Simulation summary

At the DFT (r2SCAN) level, a single Cl atom inserted into amorphous TaN (in one cell, at the most stable site, with nearby atoms Ta 2.37, Ta 2.46, Ta 2.55, N 2.64, N 2.68 Å away) (remark: a most stable site has a host atom moved to another place, and a lower one may have been missed; a learned potential made the glass) shows a chlorine vibrational wavenumber in the fixed host (lowest of three modes) of 264 cm^-1, a rigid-host ν_vib(Cl) for the middle of the three modes of 296 cm^-1 and a wavenumber of the highest of three localised chlorine modes in a rigid host of 398 cm^-1. At the RPBE//rev-vdW-DF2 level, the reaction Ta(NH2)(HF)F3* → Ta(NH2)F3* + HF* on N-terminated ε-TaN(10-11) (remark: freeing the products takes more than this barrier; a reactant or product has no intact minimum; the top lies below the separated reactants or products) shows an Ea from the adsorbed reactant of -0.02 eV. At the PBEsol ΔSCF on r²SCAN+rVV10 geometries level, an O atom (bonded to 3 Cu of the surface) of reacted O3 (split into O2 (on Cu) and O (on Cu)) on bare Cu(111) (coverage 1.14 per nm²) (remark: other products may be lower) shows a BE(O 1s) relative to the Fermi edge with single-line experimental calibration of 529.02 eV. At the DD-PBE0 level, O-site Cl in amorphous In-Zn mixed oxide ([In]:[Zn] = 5:1) (at the oxygen site whose three bonds to indium measured 2.04, 2.11 and 2.15 Å before defect formation) (remark: a learned potential made the glass; not checked against measurements; one site in one model) shows a ΔE for filling V_O with ½Cl2 (q = 0 → +1, EF = E_CBM, negative if favorable) of -2.02 eV and a ΔE for filling V_O with ½Cl2 (q = +2 → +1, EF = E_CBM, negative if favorable) of -2.01 eV. At the DFT (PBEsol) level, the band of the rock of CH3 bonded to Si (mixed with the antisymmetric Si-C stretch of CH3 bonded to Si; motion of the slab's own bonds; the 3rd highest in wavenumber of 3 such; 3 modes per cell) at the reacting site after the step O-H* + SiMe3Cl → O-SiMe3* + HCl on a-SiO2 (4.1 OH/nm²) (computational cell 1.5 nm² in area) (remark: such values missed their lab check in r2SCAN+rVV10; one small patch, and a learned potential made the glass; the product may have lower forms; less sure, as it couples to atoms that were held) shows an intensity-weighted mean harmonic frequency of 653 cm^-1. According to r²SCAN on HSE06 geometries, the (B_Si + V_Si) complex in zincblende SiGe (space group F-43m, #216) (an ordered alloy, charge -1, spin 1, about Cs symmetry, nucleus: Si with 4 Ge at 2.40 to 2.42 Å, 2.42 Å from the atom with the most spin, mean of 2 alike) (remark: the isotropic part lacks core polarization) has a ²⁹Si a_iso of -15.5 MHz and a ²⁹Si anisotropic hyperfine parameter b (with A∥ = a + 2b) of -2.94 MHz. At the r²SCAN+rVV10 level, one Nb atom on free-standing nanoporous graphene with a F-terminated one-ring pore (6 C atoms removed, 6 rim atoms each bonded to one F) (at its landing site) shows a QTAIM charge of Nb of 1.04 e, a site-projected moment of Nb (Hirshfeld scheme) of 2.52 μ_B, a total spin magnetic moment of 3 μ_B, a nearest-neighbor Nb–C distance of 2.04 angstrom and a nearest-neighbor Nb–F distance of 2.29 angstrom. According to optB88-vdW//rev-vdW-DF2, the reaction Ru(hfac)2(CO)2* + O* → Ru(CF3C(O)CC(CF3)O)(hfac)(CO)2* + OH* on Ru(0001) (hfac: hexafluoroacetylacetonate) (remark: this method puts whole depositions too far uphill) has a reaction energy relative to isolated adsorbed species, without coadsorbate interactions of -0.04 eV. At the r²SCAN+rVV10 level, SiBr4 bound to hydroxylated monoclinic ZrO2(-111), areal density of bridging OH 4.5/nm² (not dissociated, surface concentration 0.75E14 cm-2) (remark: partly dissociated, with a bond stretched by over 18%; a bond of the surface opens) shows a slab deformation energy of 2.76 eV, an adsorbate deformation energy of 3.92 eV, a ΔE_int of the deformed adsorbate and slab of -8.96 eV, a nonlocal dispersion contribution to the adsorption energy of -0.64 eV, a ΔZPE_ads of 0.02 eV and a highest adsorbate harmonic frequency of 706 cm^-1. According to HSE06 on r²SCAN+rVV10 geometries, wurtzite GaN co-doped with Zn (4.17% of cation sites) and Zr (4.17% of cation sites) (σ = 0, Ga44Zn2Zr2N48 SQS (one configuration), homogeneous P reversal, wurtzite → h-BN-like → inverted wurtzite) has a calculated electronic band gap (at the transition state) of 2.65 eV. At the DFT-LDA level, TiO2:La,F (rutile, 1 La_Ti + 1 F_O in 8 f.u.) (lowest-energy configuration in the search, zero-stress geometry, symmetry P1, a ≤ b along the parent rutile axes) (remark: not checked against measurements; the rutile cell is partly reconstructed; the cell is polar, so this may be a frozen ferroelectric's response; undoped rutile TiO2 comes out much too soft; includes local shifts around the defects) shows a P_ionic from formal oxidation states of 4.8 μC/cm². At the hybrid DFT (HSE06) level, Mo_i in GeSi3 (space group P-4m2, #115) (chemically ordered alloy) shows a nearest-neighbour Mo–Si distance, charge state 0 of 2.43 angstrom. At the PBEsol on HSE06 geometries level, C on O's site in HfZrO4 (space group Pc) (polar orthorhombic phase, Hf and Zr in alternate (001) planes, charge +3, spin 1/2, on the O site with 2 Hf and 2 Zr at a mean 2.19 Å, about C1 symmetry, nucleus: Hf with 7 O at 2.03 to 2.25 Å, 3.2 Å from the atom with the most spin) (remark: the isotropic part lacks core polarization) shows a ¹⁷⁷Hf isotropic hyperfine parameter a_iso of 33.9 MHz and an axial part (A∥ − A_iso)/2 of the ¹⁷⁷Hf hyperfine tensor of 2.11 MHz. At the ωB97M-V//ωB97X-D3(BJ) level, the gas-phase dissociation TiH2F2⁺ (rearranged) → TiH2F⁺ (rearranged) + F (remark: not checked against measurements; unsure, as CCSD(T) disagrees) shows an E_diss at 0 K of 5.42 eV. At the PBE0-D3(BJ)//ωB97X-D3(BJ) level, the dissociative attachment process e + CHCl → H⁻ + CCl in the gas phase (remark: not checked against measurements; a ground state's spin is unsure) shows a thermochemical onset at 0 K of 2.63 eV. According to PBEsol on rescaled r²SCAN geometries, nitrogen trapped by the silicon vacancy in palladium silicide (Pd2Si) (space group P-62m, #189) (the lowest of the inequivalent Si sites, N next to 1 Si and 3 Pd, host Si displaced off the lattice sites, including the vacancy's formation, N taken from N2 gas, removed Si referred to the pure element) (remark: not checked against measurements; the whole cell distorts, so it may depend much on the cell's size) has a solution energy E_sol excluding zero-point energy of 4.26 eV and a solution energy with zero-point vibrational energy (ZPVE) evaluated at the r2SCAN level of 4.26 eV.